Calculated properties

A tantalum substitutional on hafnium (TaHf) (site 1 of 2) in TiZrHf2O8 [Pm] (1/4 substitution) was studied in RPBE, where its total magnetic moment per cell equals 1 Bohr magnetons and its maximum local spin moment equals 0.523 Bohr magnetons.